Calculated properties

Q: What does r2SCAN+rVV10 give for the reaction Mg-O + HF → Mg-F + H-O of one molecule with one Mg-O bond in a-MgAl2O4 (avg. over 3 typical bond sites) (remark: this method missed its lab check on reaction energies; a learned potential made the glass; the search is unsure in glasses with a metal; many such bonds gave no path)?
A: The energy of reaction from the separated gas molecule and glass, negative when energetically favored is -0.87 eV.

Task: estimate the LAK with a full core hole on r2SCAN geometries result for an O atom (neighbours Zn at 1.88 Å (which has 3 O), Zn at 1.90 Å (4 O), Zn at 1.92 Å (4 O); 3.35 Å from the defect) at an O vacancy (charge 0; the missing O was bonded to 4 Zn; nearest metals Zn at 1.6 Å, Zn at 1.7 Å, Zn at 1.8 Å, Zn at 2.0 Å and Zn at 3.4 Å) in amorphous In-Zn oxide (In:Zn = 1:5) (1 eV broadening, energy scale calibrated to ZnO's measured peak) (remark: not checked against measurements; a learned potential made the glass).
Answer: O K-edge σ_abs at peak 1 of 4 0.67 Mb, O K-edge absorption cross section at the 2nd of 4 peaks 0.81 Mb, photoabsorption cross-section σ at the 3rd of 4 O K-edge peaks 0.40 Mb and O K-edge XAS intensity at the top of peak 4 of 4 (as a cross section) 0.41 Mb

Q: What does transition-state theory on PBEsol give for a Ta adatom on V(110) (remark: the same calculation in r2SCAN+rVV10 missed its lab check on barriers)?
A: The hopping rate per path in the easiest direction at 25 °C is 4.8e+08 s⁻¹, the hopping rate per path in the easiest direction at 100 °C is 2.3e+09 s⁻¹, the hopping rate per path in the easiest direction at 250 °C is 1.4e+10 s⁻¹ and the hopping rate per path in the easiest direction at 400 °C is 3.7e+10 s⁻¹.

Task: estimate the harmonic transition-state theory on r2SCAN+rVV10//rev-vdW-DF2 result for the reaction CH2C(C)CH* → CH2CC* + CH* on Al-terminated RuAl(100) precovered with 1.9 tmm per nm² (1.07 nm² cell, tmm: trimethylenemethane) (remark: the same calculation in rev-vdW-DF2 missed its lab check on clean surfaces' barriers; the barrier may be far too high, as the path may not begin at the reactant's lowest pose).
Answer: 200 °C forward rate constant, log10(k/s⁻¹) 0.9, 300 °C forward rate constant, log10(k/s⁻¹) 3.1 and common logarithm of the rate constant of the back reaction in s⁻¹ per site, at 300 °C and unit coverages 2.7

Q: What does optB86b-vdW on r2SCAN geometries give for vacancy-assisted zirconium migration in TiSi (titanium monosilicide) in Pnma (Ti-site substitution plus Ti vacancy, b < c < a cell convention) (remark: not checked against measurements)?
A: The solute–vacancy binding enthalpy at 0 K (positive when the pair is bound) is 0.05 eV.

Task: estimate the DD-PBE0 on HSE06 geometries result for Sc on Ga's site next to interstitial F in wurtzite GaN in P63mc (charge 0, spin 1/2, about Cs symmetry, nucleus: Ga with 4 N at 1.89 to 1.96 Å, 1.89 Å from the atom with the most spin) (remark: this charge is never the stable one).
Answer: e²qQ/h for ⁶⁹Ga 17.8 MHz and atomic spin population (Voronoi partitioning) -0.002 electrons

Q: What does RPBE give for interstitial O at the Σ5 (310)[001] symmetric tilt grain boundary in θ-CuAl2 (areal solute density 1/0.91 nm⁻²) (remark: not checked against measurements; the fracture surfaces are metastable)?
A: The free-surface minus interface segregation energy per solute atom (Rice-Wang, negative = embrittling), with the most stable site on either fracture surface is -0.51 eV.

Task: estimate the ωB97M-V/SMD//B3LYP-D4 with no outer waters result for aqueous [SbBr(OH)2(H2O)] (seesaw, singlet).
Answer: IAO-derived charge on the antimony atom 1.49 e, Knizia IAO charge on the ligated Br atom -0.55 e, average intrinsic atomic orbital (IAO) charge per OH ligand -0.54 e, IAO charge on the water ligand 0.13 e and charge of the most positive hydrogen atom in the intrinsic atomic orbital basis 0.432 e

Task: estimate the r2SCAN+rVV10 result for the etch step (*N)3Si(NH2) + HF(g) + NH3(g) → (*N)3SiF + NH3(g) + NH3(g) (HF replacing NH2, with NH3 as the proton's relay) on β-Si3N4(10-10) with 4.5 NH2 and 4.5 NH per nm² (1.32 nm² cell) (remark: this method missed its lab check on barriers).
Answer: activation energy from the adsorbed state 0.80 eV

Task: estimate the r2SCAN meta-GGA result for Mg-substituted wurtzite BeO (25% cation-site substitution) (stress-free, single Be36Mg12O48 special quasirandom structure, collective polarization reversal through the hexagonal-BN-like intermediate).
Answer: Ps along c (ΔP/2) 105.1 μC/cm²

Task: estimate the r2SCAN meta-GGA result for chlorine in an interstitial position in ordered In0.25Al0.75As in P-43m (alloy with ordered site occupancies).
Answer: closest chlorine–aluminum distance, charge state +1 2.22 Å and closest chlorine–aluminum distance, charge state -1 2.39 Å

Q: What does HSE06 hybrid DFT give for interstitial H near the SiO2/GaN interfaces on both polar faces (1.6 Å into the amorphous SiO2 from interface 1, the Ga face, (0001), of GaN against SiO2, bonded to 1 O at charge +1, bonded to 1 Ga at charge -1) (remark: one site in one model)?
A: The integrated spin density in charge state +1 is 0.00 μ_B, the minimum bond length at the H atom (H–O bond), charge state +1 is 0.984 Å and the IAO charge of the H atom, charge state +1 is 0.43 e.

Q: What does one-shot HSE06 on r2SCAN+rVV10 orbitals and geometries give for a substrate-free HfO2 film 8 cation layers thick, cut parallel to the (011) plane of the antipolar Pbca crystal (indexed in a 10.0 × 5.2 × 5.0 Å basis, double-sided H2O adsorption, 6 per side per 72 Å² cell) (remark: the same calculation in r2SCAN+rVV10 missed its lab check)?
A: The surface energy (mean of both faces, relative to the crystal and free H2O at 0 K) is -0.08 J m-2 and the adsorption energy per H2O relative to the bare film (negative if favorable) is -1.393 eV.

Q: What does r2SCAN+rVV10 give for Nb adatom on a free-standing 1T-SnS2 monolayer containing a single top-layer S vacancy (remark: this method missed its lab check)?
A: The depth of the deepest binding site below the free-atom energy (positive if bound) is 8.15 eV, the lowest-energy-site energy with respect to bulk niobium is -1.39 eV and the ΔE_min (ref. adatom on pristine sheet) is -2.72 eV.

Q: What does r2SCAN+rVV10 give for the reaction Ga(C2H5)3(g) → Ga(C2H5)2* + C2H5* (dissociative adsorption; Ga(C2H5)2 goes to the P atom and C2H5 to the In atom) at two bonded surface atoms (bare In and bare P) on clean InP(110) slab (1.47 nm² surface cell)?
A: The TS bond length of the new Ga-P bond is 2.43 Å, the TS bond length of the new C-In bond is 2.37 Å and the saddle-point distance R(Ga···C) of the bond broken in the reaction is 2.40 Å.

Task: estimate the RPBE on rescaled r2SCAN geometries result for F trapped at a vacancy in Au in Fm-3m (F next to 12 Au, including the vacancy's formation, F taken from HF with release of H2) (remark: not checked against measurements; it has a very soft mode at the vacancy, so its vibrations are rough).
Answer: heat of solution with the ZPE correction calculated in r2SCAN 1.87 eV

Task: estimate the DD-r2SCAN + one-dimensional multiphonon theory with HSE06 coupling result for vanadium (V, which isn't a vacancy) on Ga's site in β-Ga2O3 in C2/m (on the Ga site with 6 O neighbours at a mean 2.00 Å, net spin 0 μB at charge +2 and 1 μB at charge +1, in a metastable form at charge +2) (remark: the host also self-traps holes; other routes probably dominate; the repulsion is overstated; such values missed their lab check badly, and real capture can be far faster).
Answer: hole capture cross-section σp at room temperature via direct multiphonon emission, defect charge q = +1 before capture 9.4e-22 cm²

Q: What does PBE0-D3(BJ)//ωB97X-D3(BJ) give for the reactant complex for gas-phase oxidative addition of H2O to RuCl2(CO)2 to give RuH(OH)Cl2(CO)2 (multiplicity: singlet) (remark: not checked against measurements)?
A: The enthalpy relative to the separated reactants at 298 K is -104.8 kJ mol⁻¹.

Q: What does r2SCAN meta-GGA give for interstitial H near the Si3N4/GaN interfaces on both polar faces (Ga-face (0001) GaN/amorphous Si3N4 interface 1, 2.7 Å on the a-Si3N4 side, bonded to 1 N in charge state +2, to 1 Si in charge state -1) (remark: one site in one model; shallow levels aren't counted; the defect moves or rebonds away from this site; its depth differs with its charge)?
A: The thermodynamically stable charge state for EF at the GaN valence band maximum is 1 e and the q(EF = E_CBM), GaN is -1 e.

Q: What does r2SCAN+rVV10 give for the reaction Si-O + NH3 → Si-NH2 + H-O of one molecule with one Si-O bond in a-ZrSiO4 (one bond chosen as representative, 1.64 Å long, coordination 4 O at the attacked Si and 2 Si at the leaving O, angle at that O 120°) (remark: barely checked against measurements; a learned potential made the glass; other bonds change too; probably about 0.2 eV too low, to judge by coupled cluster on molecules; the search is unsure in glasses with a metal; the highest of 2 saddles)?
A: The transition-state energy relative to the gas-phase molecule and pristine glass is 1.97 eV.

Task: estimate the r2SCAN + one-dimensional multiphonon theory with HSE06 coupling result for the antimony-arsenic pair (Sb_Si–As_Si) in diamond cubic elemental silicon (overall spin moment 1 μB when the defect charge is +1, 0 μB when it is 0) (remark: it has rearranged away from the named sites; the pair isn't bound at some charges; one vibration describes it poorly; from an extrapolated curve; near or past the s-wave limit, so it only shows fast capture; such values missed their lab check badly, and real capture can be far faster).
Answer: direct multiphonon-emission cross section for conduction-band electron capture at room temperature, q = +1 1.3e-12 cm²

Q: What does optB86b-vdW on r2SCAN geometries give for In on Ir's site in IrSi in Pnma (rich limits set by the pure elements or spontaneous vacancies, ignoring other compounds) (remark: not checked against measurements)?
A: The heat of solution of bulk indium at the Ir-rich limit is 1.72 eV and the heat of solution of bulk indium at the Si-rich limit is 0.42 eV.

Task: estimate the HSE06//r2SCAN+rVV10 result for a single Cu adatom on monolayer WS2 under 1.5% of biaxial tension (remark: the same calculation in r2SCAN+rVV10 missed its lab check on barriers).
Answer: minimum activation energy for surface diffusion by hopping 0.133 eV

Task: estimate the PBEsol on r2SCAN geometries result for platinum replacing molybdenum in MoN (molybdenum mononitride) in Pnma (Δμi ≤ 0 and vacancy E_f ≥ 0 as the only bounds on the rich limits, no limits from other compounds) (remark: not checked against measurements; the perfect host can distort, which makes this less sure).
Answer: heat of solution of bulk platinum at the Mo-rich limit 3.93 eV and heat of solution of bulk platinum at the N-rich limit 2.86 eV